{"formula": "a-InGaZnO4 obtained at a quenching rate of 270 K ps⁻¹", "case": "Zn atom (bonded to 5 O; 3.81 Å from the defect) at an O vacancy holding one H (charge +1; as H on metal; the missing O was bonded to 2 In and 2 Ga; nearest metals Ga at 1.8 Å, In at 2.1 Å, Ga at 2.3 Å, In at 2.5 Å and In at 3.6 Å)", "xc": "HSE06 on r²SCAN geometries", "remark": "such values missed their lab check; a learned potential made the glass", "zinc-67 quadrupolar coupling C_Q [MHz]": -10.5}